Simulation summary

When Ba2Co3Rh3Pb4 in No. 191 (1:1 superlattice) is calculated with HSE06 (remark: doubtful), the formation energy per atom is -0.17 eV per atom.
When Ti2TaWMo2Co2 in No. 25 (2:2 superlattice) is calculated with MACE-MPA-0 (machine-learned potential), the atomic volume is 15.0 Å^3/atom.
We ran MACE-MPA-0 (machine-learned potential) on Ti2Ru3Sb2 in No. 160 and found that its K_0 is 217 GPa.
We ran optB88-vdW on Sc4AuCu2Cd in R-3m and found that its density of states within about 0.4 eV of the Fermi energy is 0.910 states/eV per atom.